DFT results

Crystal & Space group & Case & Functional & Remark & Surface energy σ [J/m²] \\
\hline
AsBe2PSr (1 0 0) & I4mm & 7.4-Å-thick slab & SevenNet-l3i5 (machine-learned potential) & doubtful: the cells may differ in a second way, such as a distortion that only some of them made, so their differences needn't come from the stated change & 0.51 \\
CuGaU (10-10) & P63/mmc & 4.0-Å-thick slab & DFT (LDA) & - & 1.78 \\
Al2In3Sb5 (1 0 0) & I-4m2 & 6.8-Å-thick slab & DFT (LDA) & doubtful: it includes the strain energy of another functional's geometry & 0.61 \\
MgSnN2 (magnesium tin nitride) & I-42d & (1 1 0) slab, 3.4-Å-thick slab & DFT (r2SCAN) & - & 1.59 \\
CaGe2LaNi4 (11-20) & P-6m2 & 6.1-Å-thick slab & hybrid DFT (HSE06) & doubtful: it includes the strain energy of another functional's geometry & 1.36 \\
TaRhCoZn & I-4m2 & (100) surface, 8.0 Å film & PET-OMat-S (machine-learned potential) & - & 2.18 \\
CdTe & Pbca & (010) surface, 13.8 Å film & WC & doubtful: it includes the strain energy of another functional's geometry & 0.16 \\
As2Pd8Sn (1 0 0) & P-1 & 13.4-Å-thick slab & DFT-PBEsol & - & 1.32 \\
Rh2NiAl & Fm-3m & (110) surface, 10.4 Å film & hybrid DFT (HSE06) & doubtful: it includes the strain energy of another functional's geometry & 1.77 \\
IrPTe (0 0 1) & P21/c & 9.1-Å-thick slab & vdW-DF-C09 & doubtful: it includes the strain energy of another functional's geometry & 1.41 \\
Co3Zn (11-20) & P-6m2 & 6.3-Å-thick slab & r²SCAN+rVV10 & doubtful: it includes the strain energy of another functional's geometry & 2.33 \\
Co2Ni5Pd2 (1 0 0) & C2/m & 20.5-Å-thick slab & MACE-MPA-0 (machine-learned potential) & - & 2.68 \\